DFT results

crystal  system  method  remark  lg(r/s⁻¹) per vacant site for reaction from the gas phase at 100 °C and 1 Torr  lg(r/s⁻¹) per vacant site for reaction from the gas phase at 200 °C and 1 Torr  lg(r/s⁻¹) per vacant site for reaction from the gas phase at 300 °C and 1 Torr  lg(r/s⁻¹) per vacant site for reaction from the gas phase at 400 °C and 1 Torr
(101) face of α-cristobalite (SiO2) bearing 4.9 single silanols (≡Si–OH) per square nanometre  reaction O-Pd(acac)* + H2 → O-PdH* + Hacac (co-reactant's ligand exchange; following O-H* + Pd(acac)2 → O-Pd(acac)* + Hacac; the grafted Pd is bonded to one O and one OH of the surface), periodic cell with a 1.63 nm² cross section  transition-state theory on rev-vdW-DF2//r2SCAN+rVV10  r2SCAN+rVV10 missed its lab check on barriers; the products lie above the transition state  -10.5  -7.4  -5.5  -4.1